[r2SCAN] rhombohedral AuOCl (gold oxychloride) [#148]: Pugh's ductility index (B/G) = 2.82, longitudinal sound velocity = 3.35 km s⁻¹, shear wave velocity = 1.64 km s⁻¹, average elastic wave velocity vm = 1.85 km s⁻¹, Debye temperature (ΘD) = 205 K, κ_min = 0.51 W/(m K)
[r2SCAN+rVV10] triclinic C₁₃H₁₃NO [#2]: Pugh's ductility index (B/G) = 2.32, longitudinal sound velocity = 3.92 km s⁻¹, shear wave velocity = 2.05 km s⁻¹, average elastic wave velocity vm = 2.29 km s⁻¹, Debye temperature (ΘD) = 332 K, κ_min = 1.1 W/(m K)
[r2SCAN+U] monoclinic TlCrP₂O₇ [#14]: Pugh's ductility index (B/G) = 1.45, longitudinal sound velocity = 5.22 km s⁻¹, shear wave velocity = 3.13 km s⁻¹, average elastic wave velocity vm = 3.46 km s⁻¹, Debye temperature (ΘD) = 434 K, κ_min = 1.1 W/(m K)
[r2SCAN] tetragonal Ti₅Ni₄Ru [#123] (remark: metallic, and in good metals electrons carry most of the heat): Pugh's ductility index (B/G) = 3.46, longitudinal sound velocity = 6.00 km s⁻¹, shear wave velocity = 2.74 km s⁻¹, average elastic wave velocity vm = 3.09 km s⁻¹, Debye temperature (ΘD) = 385 K, κ_min = 1.1 W/(m K)
[r2SCAN+U] Sr3Fe3SbSi2O14 [P321]: Pugh's ductility index (B/G) = 2.95, longitudinal sound velocity = 5.77 km s⁻¹, shear wave velocity = 2.79 km s⁻¹, average elastic wave velocity vm = 3.13 km s⁻¹, Debye temperature (ΘD) = 392 K, κ_min = 1.1 W/(m K)
[r2SCAN+U] monoclinic Mn₂ZrO₆ [#12]: Pugh's ductility index (B/G) = 2.01, longitudinal sound velocity = 8.06 km s⁻¹, shear wave velocity = 4.41 km s⁻¹, average elastic wave velocity vm = 4.92 km s⁻¹, Debye temperature (ΘD) = 661 K, κ_min = 1.9 W/(m K)
[r2SCAN+rVV10] tetragonal YBiTe [#129] (remark: metallic, and in good metals electrons carry most of the heat): Pugh's ductility index (B/G) = 1.82, longitudinal sound velocity = 3.71 km s⁻¹, shear wave velocity = 2.09 km s⁻¹, average elastic wave velocity vm = 2.32 km s⁻¹, Debye temperature (ΘD) = 224 K, κ_min = 0.46 W/(m K)
[r2SCAN] Sr2Rh4InGe3 [P-4m2] (remark: metallic, and in good metals electrons carry most of the heat): Pugh's ductility index (B/G) = 2.92, longitudinal sound velocity = 4.58 km s⁻¹, shear wave velocity = 2.22 km s⁻¹, average elastic wave velocity vm = 2.50 km s⁻¹, Debye temperature (ΘD) = 277 K, κ_min = 0.69 W/(m K)
[r2SCAN] tetragonal MnCoGa [#107] (remark: metallic, and in good metals electrons carry most of the heat): Pugh's ductility index (B/G) = 2.19, longitudinal sound velocity = 5.63 km s⁻¹, shear wave velocity = 3.00 km s⁻¹, average elastic wave velocity vm = 3.35 km s⁻¹, Debye temperature (ΘD) = 427 K, κ_min = 1.2 W/(m K)
[r2SCAN] tetragonal Ta₄CrMn [#123] (remark: metallic, and in good metals electrons carry most of the heat): Pugh's ductility index (B/G) = 2.69, longitudinal sound velocity = 4.75 km s⁻¹, shear wave velocity = 2.37 km s⁻¹, average elastic wave velocity vm = 2.66 km s⁻¹, Debye temperature (ΘD) = 317 K, κ_min = 0.84 W/(m K)
[r2SCAN+U] Mg5MnO6 [C2/m]: Pugh's ductility index (B/G) = 1.39, longitudinal sound velocity = 9.08 km s⁻¹, shear wave velocity = 5.50 km s⁻¹, average elastic wave velocity vm = 6.08 km s⁻¹, Debye temperature (ΘD) = 852 K, κ_min = 2.5 W/(m K)
[r2SCAN] hexagonal Sc₆MnAl₂ [#189] (remark: metallic, and in good metals electrons carry most of the heat): Pugh's ductility index (B/G) = 1.94, longitudinal sound velocity = 5.91 km s⁻¹, shear wave velocity = 3.27 km s⁻¹, average elastic wave velocity vm = 3.64 km s⁻¹, Debye temperature (ΘD) = 389 K, κ_min = 0.89 W/(m K)
[r2SCAN] tetragonal Nb₃Ge (niobium-germanium) [#86] (remark: metallic, and in good metals electrons carry most of the heat): Pugh's ductility index (B/G) = 2.67, longitudinal sound velocity = 5.77 km s⁻¹, shear wave velocity = 2.88 km s⁻¹, average elastic wave velocity vm = 3.24 km s⁻¹, Debye temperature (ΘD) = 371 K, κ_min = 0.95 W/(m K); vs experiment: Nb3Ge (Pm-3n): longitudinal speed of sound = 5.78 km/s (300 K), transverse speed of sound = 2.9 km/s (300 K), Debye temperature = 302 K (calorimetric, crystalline, low-temperature limit)
[r2SCAN] orthorhombic HfRhZn [#63] (remark: metallic, and in good metals electrons carry most of the heat): Pugh's ductility index (B/G) = 2.41, longitudinal sound velocity = 4.71 km s⁻¹, shear wave velocity = 2.43 km s⁻¹, average elastic wave velocity vm = 2.72 km s⁻¹, Debye temperature (ΘD) = 319 K, κ_min = 0.82 W/(m K)
[r2SCAN] LaCu6 [P21/c] (remark: metallic, and in good metals electrons carry most of the heat): Pugh's ductility index (B/G) = 3.52, longitudinal sound velocity = 4.19 km s⁻¹, shear wave velocity = 1.90 km s⁻¹, average elastic wave velocity vm = 2.14 km s⁻¹, Debye temperature (ΘD) = 260 K, κ_min = 0.73 W/(m K)
[r2SCAN+rVV10] triclinic C₁₁H₂₀N₂O₄ [#2]: Pugh's ductility index (B/G) = 1.79, longitudinal sound velocity = 4.15 km s⁻¹, shear wave velocity = 2.35 km s⁻¹, average elastic wave velocity vm = 2.61 km s⁻¹, Debye temperature (ΘD) = 401 K, κ_min = 1.3 W/(m K)
[r2SCAN] RbSO2F [P21/m]: Pugh's ductility index (B/G) = 1.96, longitudinal sound velocity = 3.20 km s⁻¹, shear wave velocity = 1.76 km s⁻¹, average elastic wave velocity vm = 1.97 km s⁻¹, Debye temperature (ΘD) = 219 K, κ_min = 0.52 W/(m K)
[r2SCAN+rVV10] monoclinic C₈H₁₈Cl₂Cu₂S₂ [#14]: Pugh's ductility index (B/G) = 2.51, longitudinal sound velocity = 4.53 km s⁻¹, shear wave velocity = 2.31 km s⁻¹, average elastic wave velocity vm = 2.59 km s⁻¹, Debye temperature (ΘD) = 366 K, κ_min = 1.1 W/(m K)
[r2SCAN] Sr3AlN3 [P63/m]: Pugh's ductility index (B/G) = 1.68, longitudinal sound velocity = 5.25 km s⁻¹, shear wave velocity = 3.03 km s⁻¹, average elastic wave velocity vm = 3.36 km s⁻¹, Debye temperature (ΘD) = 374 K, κ_min = 0.88 W/(m K)
[r2SCAN] orthorhombic Mg₂CdS₃ [#43]: Pugh's ductility index (B/G) = 3.03, longitudinal sound velocity = 5.33 km s⁻¹, shear wave velocity = 2.55 km s⁻¹, average elastic wave velocity vm = 2.87 km s⁻¹, Debye temperature (ΘD) = 298 K, κ_min = 0.71 W/(m K)
[r2SCAN] orthorhombic BaCaSi₂ [#38] (remark: metallic, and in good metals electrons carry most of the heat): Pugh's ductility index (B/G) = 1.46, longitudinal sound velocity = 4.65 km s⁻¹, shear wave velocity = 2.78 km s⁻¹, average elastic wave velocity vm = 3.08 km s⁻¹, Debye temperature (ΘD) = 301 K, κ_min = 0.61 W/(m K)
[r2SCAN] Ba2Pd8P [Amm2] (remark: metallic, and in good metals electrons carry most of the heat): Pugh's ductility index (B/G) = 2.78, longitudinal sound velocity = 4.15 km s⁻¹, shear wave velocity = 2.05 km s⁻¹, average elastic wave velocity vm = 2.30 km s⁻¹, Debye temperature (ΘD) = 254 K, κ_min = 0.63 W/(m K)
[r2SCAN+U] BaMn(BO3)2 [R-3]: Pugh's ductility index (B/G) = 2.36, longitudinal sound velocity = 6.44 km s⁻¹, shear wave velocity = 3.35 km s⁻¹, average elastic wave velocity vm = 3.75 km s⁻¹, Debye temperature (ΘD) = 490 K, κ_min = 1.4 W/(m K)
[r2SCAN] monoclinic Fe₂VTe₄ [#12] (remark: metallic, and in good metals electrons carry most of the heat): Pugh's ductility index (B/G) = 1.86, longitudinal sound velocity = 2.51 km s⁻¹, shear wave velocity = 1.40 km s⁻¹, average elastic wave velocity vm = 1.56 km s⁻¹, Debye temperature (ΘD) = 157 K, κ_min = 0.34 W/(m K)